Relaxed structures from a DFT study of PH3 adsorbed on Co(0001), with a full layer of H in fcc hollows

They can include metastable forms and reference structures, such as a clean host or a free molecule. Learned potentials proposed many of the starting structures, and made any amorphous part.

A slab (Co64H19P, net moment 114.3 μB), relaxed in r2SCAN+rVV10 with the first 32 atoms held:
84
Lattice="9.8533 0 0 -4.9267 8.5332 0 0 0 24" pbc="T T F"
Co 0 1.422 5
Co 2.463 1.422 5
Co 4.927 1.422 5
Co 7.39 1.422 5
Co -1.232 3.555 5
Co 1.232 3.555 5
Co 3.695 3.555 5
Co 6.158 3.555 5
Co -2.463 5.689 5
Co 0 5.689 5
Co 2.463 5.689 5
Co 4.927 5.689 5
Co -3.695 7.822 5
Co -1.232 7.822 5
Co 1.232 7.822 5
Co 3.695 7.822 5
Co 1.232 0.711 7.001
Co 3.695 0.711 7.001
Co 6.158 0.711 7.001
Co 8.622 0.711 7.001
Co 0 2.844 7.001
Co 2.463 2.844 7.001
Co 4.927 2.844 7.001
Co 7.39 2.844 7.001
Co -1.232 4.978 7.001
Co 1.232 4.978 7.001
Co 3.695 4.978 7.001
Co 6.158 4.978 7.001
Co -2.463 7.111 7.001
Co 0 7.111 7.001
Co 2.463 7.111 7.001
Co 4.927 7.111 7.001
Co -0.033 1.405 9.029
Co 2.456 1.403 9.033
Co 4.918 1.44 9.042
Co 7.361 1.442 9.041
Co -1.268 3.573 9.037
Co 1.212 3.59 9.02
Co 3.688 3.57 9.038
Co 6.138 3.571 9.044
Co -2.486 5.694 9.042
Co 4.908 5.694 9.049
Co -1.239 7.823 9.034
Co 3.663 7.823 9.036
Co -0.02 5.699 9.057
Co 2.441 5.699 9.054
Co -3.715 7.848 9.066
Co 1.213 7.832 9.056
H 1.212 2.011 10.186
Co 3.718 0.704 10.991
Co 8.562 0.704 10.987
Co -0.052 2.907 10.982
Co 2.47 2.9 10.986
Co 4.924 2.872 11.017
Co 7.349 2.865 11.018
Co 6.137 4.986 11.02
Co -2.466 7.105 10.988
Co 2.453 7.127 11.046
Co 4.891 7.113 10.994
Co 6.135 0.705 11.074
Co -1.241 5.007 11.079
Co 1.208 4.971 11.058
Co 3.67 5.01 11.066
Co -0.029 7.13 11.056
Co 1.207 0.781 11.363
H 3.699 2.144 11.881
H 8.582 2.146 11.876
H -3.713 6.429 11.906
H 1.215 6.411 11.946
H -2.462 8.503 11.943
H 7.359 0.002 11.998
H 6.139 2.138 11.96
H -0.01 4.278 12.017
H 2.445 4.289 11.992
H 4.905 4.287 11.96
H 7.372 4.28 11.956
H -1.241 6.415 12.001
H 3.668 6.416 11.991
H -0.003 8.532 12.018
H 4.884 8.505 11.965
P 1.223 1.52 13.402
H 2.231 2.378 13.898
H 0.113 2.197 13.954
H 1.339 0.511 14.394

A slab (Co64H19P, net moment 98.1 μB), relaxed in rev-vdW-DF2 with the first 32 atoms held:
84
Lattice="9.8918 0 0 -4.9459 8.5665 0 0 0 24.0936" pbc="T T F"
Co 0 1.428 5.02
Co 2.473 1.428 5.02
Co 4.946 1.428 5.02
Co 7.419 1.428 5.02
Co -1.237 3.569 5.02
Co 1.237 3.569 5.02
Co 3.709 3.569 5.02
Co 6.182 3.569 5.02
Co -2.473 5.711 5.02
Co 0 5.711 5.02
Co 2.473 5.711 5.02
Co 4.946 5.711 5.02
Co -3.709 7.853 5.02
Co -1.237 7.853 5.02
Co 1.237 7.853 5.02
Co 3.709 7.853 5.02
Co 1.237 0.714 7.028
Co 3.709 0.714 7.028
Co 6.182 0.714 7.028
Co 8.656 0.714 7.028
Co 0 2.855 7.028
Co 2.473 2.855 7.028
Co 4.946 2.855 7.028
Co 7.419 2.855 7.028
Co -1.237 4.997 7.028
Co 1.237 4.997 7.028
Co 3.709 4.997 7.028
Co 6.182 4.997 7.028
Co -2.473 7.139 7.028
Co 0 7.139 7.028
Co 2.473 7.139 7.028
Co 4.946 7.139 7.028
Co 4.944 1.431 9.042
Co 7.419 1.43 9.04
Co -1.238 3.569 9.04
Co 1.236 3.573 9.042
Co 3.711 3.568 9.041
Co 6.182 3.57 9.04
Co -2.476 5.711 9.042
Co -0.001 5.711 9.044
Co 2.473 5.711 9.044
Co 4.948 5.711 9.041
Co -1.236 7.852 9.042
Co 1.236 7.853 9.044
Co 3.706 7.851 9.042
Co 0.025 1.413 9.074
Co 2.45 1.415 9.075
Co -3.71 7.88 9.075
Co 3.732 0.716 11.003
Co 6.183 0.715 11.023
Co 8.634 0.715 10.999
Co -0.011 2.874 10.999
Co 2.485 2.876 11.001
Co 4.949 2.857 11.026
Co 7.415 2.858 11.023
Co -1.237 4.996 11.023
Co 1.237 5 11.029
Co 3.71 4.997 11.023
Co 6.183 4.994 11.026
Co -2.463 7.119 11.003
Co 0.002 7.138 11.027
Co 2.471 7.138 11.029
Co 4.934 7.119 11.001
Co 1.237 0.714 11.491
H 4.953 0.004 11.948
H 7.407 0.004 11.948
H -1.231 2.139 11.93
H 3.703 2.142 11.932
H 6.179 2.142 11.949
H -2.475 4.287 11.949
H -0.009 4.292 11.948
H 4.943 4.285 11.95
H -3.713 6.431 11.932
H -1.236 6.417 11.948
H 1.231 2.292 11.961
H 2.477 4.293 11.95
H 1.233 6.427 11.954
H 3.703 6.417 11.95
H -2.346 8.493 11.968
H 4.813 8.497 11.961
P 1.235 0.715 13.697
H 0.155 1.338 14.384
H 2.313 1.339 14.387
H -3.711 8.037 14.387

A slab (Co64H19P, net moment 100.4 μB), relaxed in vdW-DF2 with the first 32 atoms held:
84
Lattice="10.2031 0 0 -5.1016 8.8362 0 0 0 24.852" pbc="T T F"
Co 0 1.472 5.178
Co 2.55 1.472 5.178
Co 5.102 1.472 5.178
Co 7.652 1.472 5.178
Co -1.276 3.681 5.178
Co 1.276 3.681 5.178
Co 3.826 3.681 5.178
Co 6.377 3.681 5.178
Co -2.55 5.891 5.178
Co 0 5.891 5.178
Co 2.55 5.891 5.178
Co 5.102 5.891 5.178
Co -3.826 8.1 5.178
Co -1.276 8.1 5.178
Co 1.276 8.1 5.178
Co 3.826 8.1 5.178
Co 1.276 0.736 7.25
Co 3.826 0.736 7.25
Co 6.377 0.736 7.25
Co 8.928 0.736 7.25
Co 0 2.945 7.25
Co 2.55 2.945 7.25
Co 5.102 2.945 7.25
Co 7.652 2.945 7.25
Co -1.276 5.155 7.25
Co 1.276 5.155 7.25
Co 3.826 5.155 7.25
Co 6.377 5.155 7.25
Co -2.55 7.363 7.25
Co 0 7.363 7.25
Co 2.55 7.363 7.25
Co 5.102 7.363 7.25
Co 5.1 1.477 9.328
Co 7.649 1.476 9.326
Co -1.281 3.683 9.326
Co 1.273 3.686 9.328
Co 3.828 3.682 9.327
Co 6.374 3.683 9.324
Co -2.555 5.89 9.328
Co -0.002 5.892 9.329
Co 2.549 5.892 9.327
Co 5.102 5.89 9.327
Co -1.275 8.1 9.328
Co 1.273 8.101 9.329
Co 3.821 8.099 9.328
Co 0.028 1.457 9.359
Co 2.52 1.458 9.361
Co -3.829 8.133 9.361
Co 8.909 0.74 11.348
Co -0.013 2.96 11.348
Co 3.841 0.74 11.353
Co 6.376 0.738 11.377
Co 5.104 2.949 11.376
Co 7.645 2.95 11.374
Co 2.559 2.962 11.35
Co -1.277 5.155 11.377
Co 1.274 5.159 11.378
Co 3.824 5.156 11.375
Co 6.375 5.151 11.376
Co -2.546 7.349 11.352
Co 5.091 7.348 11.35
Co 0.001 7.363 11.377
Co 2.546 7.363 11.378
Co 1.276 0.736 11.961
H -1.275 2.209 12.249
H 5.107 0.001 12.267
H 7.636 0 12.267
H 3.814 2.209 12.252
H 6.37 2.21 12.273
H 1.269 2.371 12.296
H -2.555 4.424 12.273
H -0.009 4.432 12.267
H 2.551 4.434 12.268
H 5.094 4.423 12.274
H -3.832 6.638 12.252
H -1.273 6.621 12.267
H 1.271 6.63 12.275
H 3.813 6.619 12.268
H -2.416 8.759 12.306
H 4.958 8.761 12.296
P 1.272 0.739 14.307
H 0.201 1.356 15.001
H 2.338 1.358 15.005
H -3.831 8.342 15.006

A slab (Co64H19P, net moment 103.7 μB), relaxed in RPBE with the first 32 atoms held:
84
Lattice="10.0524 0 0 -5.0262 8.7056 0 0 0 24.4848" pbc="T T F"
Co 0 1.451 5.101
Co 2.513 1.451 5.101
Co 5.027 1.451 5.101
Co 7.539 1.451 5.101
Co -1.257 3.627 5.101
Co 1.257 3.627 5.101
Co 3.77 3.627 5.101
Co 6.282 3.627 5.101
Co -2.513 5.804 5.101
Co 0 5.804 5.101
Co 2.513 5.804 5.101
Co 5.026 5.804 5.101
Co -3.77 7.98 5.101
Co -1.257 7.98 5.101
Co 1.257 7.98 5.101
Co 3.77 7.98 5.101
Co 1.257 0.725 7.142
Co 3.77 0.725 7.142
Co 6.282 0.725 7.142
Co 8.796 0.725 7.142
Co 0 2.901 7.142
Co 2.513 2.901 7.142
Co 5.027 2.901 7.142
Co 7.539 2.901 7.142
Co -1.257 5.079 7.142
Co 1.257 5.079 7.142
Co 3.77 5.079 7.142
Co 6.282 5.079 7.142
Co -2.513 7.255 7.142
Co 0 7.255 7.142
Co 2.513 7.255 7.142
Co 5.027 7.255 7.142
Co 0.023 1.438 9.231
Co 2.482 1.439 9.232
Co 5.022 1.456 9.195
Co 7.534 1.456 9.193
Co -1.263 3.629 9.193
Co 1.252 3.634 9.194
Co 3.768 3.628 9.195
Co 6.278 3.63 9.191
Co -2.52 5.805 9.195
Co -0.005 5.806 9.196
Co 2.509 5.806 9.195
Co 5.025 5.805 9.195
Co -3.775 8.013 9.232
Co -1.258 7.981 9.193
Co 1.252 7.983 9.196
Co 3.762 7.981 9.194
Co 3.782 0.728 11.188
Co 6.278 0.729 11.212
Co 8.774 0.728 11.186
Co -0.012 2.92 11.186
Co 2.516 2.922 11.188
Co 5.025 2.907 11.211
Co 7.529 2.908 11.209
Co -1.262 5.081 11.212
Co 1.251 5.084 11.214
Co 3.765 5.081 11.21
Co 6.278 5.077 11.211
Co -2.509 7.243 11.188
Co 5.01 7.243 11.188
Co -0.003 7.256 11.213
Co 2.505 7.256 11.214
Co 1.252 0.728 11.757
H 5.03 0.004 12.115
H 7.521 0.003 12.116
H 3.757 2.177 12.096
H 6.274 2.178 12.12
H 8.794 2.178 12.094
H -0.012 4.367 12.116
H 2.512 4.37 12.116
H 5.017 4.358 12.121
H 7.534 4.359 12.12
H -3.777 6.54 12.096
H -1.258 6.524 12.115
H 1.25 6.533 12.124
H 3.755 6.522 12.116
H 1.248 2.333 12.162
H -2.388 8.634 12.165
H 4.886 8.635 12.163
P 1.259 0.725 14.008
H 0.19 1.341 14.72
H 2.333 1.343 14.711
H -3.764 8.191 14.711
